| Formula | Symmetry | Case | Method | Remark | Result |
|---|---|---|---|---|---|
| Al5PAs4 | R-3m | +3.6% uniaxial strain along [0001] | GFN1-xTB (tight binding) | - | strain energy per atom 3.953 meV/atom; stress along the uniaxial loading direction (positive for tension) 2.205 GPa |
| SnPb2TeO4Br2 | Amm2 | +2.4% biaxial strain in the (100) plane | PET-OMat-S (machine-learned potential) | - | strain energy per atom 5.711 meV/atom; half-trace of the in-plane stress tensor (compression negative) 1.700 GPa |
| Ca3GeO5 | P-43m | -0.5% biaxial strain in the (001) plane | DFT-r2SCAN | - | strain energy per atom 0.272 meV/atom; half-trace of the in-plane stress tensor (compression negative) -0.475 GPa |
| In2TaNbO8 | P2 | -1.2% biaxial strain in the (010) plane | PET-MAD-S 1.6 (machine-learned potential) | - | strain energy per atom 3.128 meV/atom; half-trace of the in-plane stress tensor (compression negative) -3.489 GPa |
| Ta3W3Mo2 | Immm | +1.2% uniaxial strain along [001] | PET-OMat-S (machine-learned potential) | - | strain energy per atom 1.643 meV/atom; stress along the uniaxial loading direction (positive for tension) 2.641 GPa |
| ramsdellite titanium dioxide | - | +1.5% uniaxial strain along [010] | PET-OMAD-S (machine-learned potential) | - | strain energy per atom 2.415 meV/atom; stress along the uniaxial loading direction (positive for tension) 4.665 GPa |
| In5SnSb2AsTe | P1 | +1% biaxial strain in the (001) plane | PET-OMat-S+D3(BJ) (machine-learned potential) | - | strain energy per atom 1.129 meV/atom; half-trace of the in-plane stress tensor (compression negative) 0.541 GPa |
| Cu7PtAu | Imm2 | +2.4% biaxial strain in the (100) plane | PET-MAD-S 1.6 (machine-learned potential) | - | strain energy per atom 10.63 meV/atom; half-trace of the in-plane stress tensor (compression negative) 5.522 GPa |
| Cd3Hg2ZnTe6 | Cm | +1.5% biaxial strain in the (001) plane | PET-MAD-S 1.6 (machine-learned potential) | - | strain energy per atom 3.122 meV/atom; half-trace of the in-plane stress tensor (compression negative) 0.973 GPa |
| Mg3Ni2PdGa3 | P-6 | +2% uniaxial strain along [11-20] | DFT-PBEsol | doubtful | strain energy per atom 2.061 meV/atom |
| BaSrNiSbO6 | F-43m | +2% biaxial strain in the (001) plane, other dimensions held | DFT-PBEsol | - | strain energy per atom 9.977 meV/atom; half-trace of the in-plane stress tensor (compression negative) 6.483 GPa |
| low-temperature monoclinic BaBiO3 | P21/c | +2.4% shear strain between [010] and [100] | DFT-PBEsol | - | strain energy per atom 1.604 meV/atom; shear component of the stress tensor 1.303 GPa |
| InAl4N2P3 | R3m | +2% biaxial strain in the (0001) plane | DFT-PBEsol | - | strain energy per atom 8.374 meV/atom; half-trace of the in-plane stress tensor (compression negative) 3.850 GPa |
| Ba2LaIrO6 | C2/m | +1% biaxial strain in the (001) plane | CHGNet 0.3.0 (machine-learned potential) | - | strain energy per atom 0.356 meV/atom; half-trace of the in-plane stress tensor (compression negative) 0.596 GPa |
| CdGa4Sb4Se | R3m | +1.6% biaxial strain in the (0001) plane | PET-MAD-S 1.6 (machine-learned potential) | - | strain energy per atom 4.602 meV/atom; half-trace of the in-plane stress tensor (compression negative) 1.552 GPa |
| NbCo2 | P63/mmc | -1.5% biaxial strain in the (10-10) plane | PET-OMat-S (machine-learned potential) | - | strain energy per atom 6.917 meV/atom; half-trace of the in-plane stress tensor (compression negative) -6.034 GPa |
| In2Al5GaTe4S4 | Cm | +2.4% biaxial strain in the (100) plane | rVV10 | - | strain energy per atom 7.487 meV/atom; half-trace of the in-plane stress tensor (compression negative) 1.730 GPa |
| monoclinic copper germanium sulfide | Cc | -3% biaxial strain in the (100) plane | SevenNet-0 (machine-learned potential) | - | strain energy per atom 12.53 meV/atom; half-trace of the in-plane stress tensor (compression negative) -3.546 GPa |
| MoPt2Se5Te | Cm | +1.5% uniaxial strain along [010], other dimensions held | rev-vdW-DF2 | - | strain energy per atom 1.720 meV/atom; stress along the uniaxial loading direction (positive for tension) 1.680 GPa |
| Hf3TiN2 | Amm2 | -0.5% biaxial strain in the (001) plane | PET-OMAD-S (machine-learned potential) | - | strain energy per atom 0.853 meV/atom; half-trace of the in-plane stress tensor (compression negative) -1.791 GPa |
| tetragonal BaCu2S2 | - | -0.75% uniaxial strain along [110] | vdW-DF-cx | - | strain energy per atom 0.296 meV/atom; stress along the uniaxial loading direction (positive for tension) -0.637 GPa |
| Ga3Al5As8 | Cm | +1.5% uniaxial strain along [001] | DFT-PBEsol | - | strain energy per atom 1.683 meV/atom; stress along the uniaxial loading direction (positive for tension) 1.604 GPa |
| Cd3SSe2 | P3m1 | +3.6% uniaxial strain along [0001] | Stillinger-Weber (force field) | - | strain energy per atom 10.02 meV/atom; stress along the uniaxial loading direction (positive for tension) 3.340 GPa |
| SrCaY4O8 | Amm2 | +2.4% biaxial strain in the (001) plane, other dimensions held | DFT-r2SCAN | - | strain energy per atom 13.84 meV/atom; half-trace of the in-plane stress tensor (compression negative) 6.355 GPa |
| okayamalite (Ca2B2SiO7) | - | -2% uniaxial strain along [100] | PET-OMAD-S (machine-learned potential) | - | strain energy per atom 3.142 meV/atom; stress along the uniaxial loading direction (positive for tension) -4.993 GPa |
| ZnAs2Te | R3m | +1% biaxial strain in the (0001) plane | DFT (LDA) | - | strain energy per atom 1.612 meV/atom; half-trace of the in-plane stress tensor (compression negative) 1.039 GPa |
| Mn4Co8ZnIn3 | Pm-3m | +1% biaxial strain in the (110) plane | DFT-r2SCAN | doubtful | strain energy per atom 2.085 meV/atom; half-trace of the in-plane stress tensor (compression negative) 2.468 GPa |
| NiAgPd2In2 | P3m1 | +1% biaxial strain in the (11-20) plane | PET-MAD-S 1.6 (machine-learned potential) | - | strain energy per atom 1.814 meV/atom; half-trace of the in-plane stress tensor (compression negative) 1.756 GPa |
| SnGe4Se5 | C2/m | -0.5% uniaxial strain along [100] | MACE-MPA-0 (machine-learned potential) | - | strain energy per atom 0.082 meV/atom; stress along the uniaxial loading direction (positive for tension) -0.217 GPa |
| Ti3InN | Pm-3m | +1% biaxial strain in the (001) plane | SOGGA | - | strain energy per atom 0.374 meV/atom; half-trace of the in-plane stress tensor (compression negative) 1.106 GPa |
| Ni3Sb2 | Ibam | +2% biaxial strain in the (001) plane | SevenNet-0 (machine-learned potential) | - | strain energy per atom 5.161 meV/atom; half-trace of the in-plane stress tensor (compression negative) 2.508 GPa |
| Ba3Sr5Ti8O24 | P4/mmm | -1.5% biaxial strain in the (110) plane | DFT-r2SCAN | - | strain energy per atom 7.339 meV/atom; half-trace of the in-plane stress tensor (compression negative) -6.209 GPa |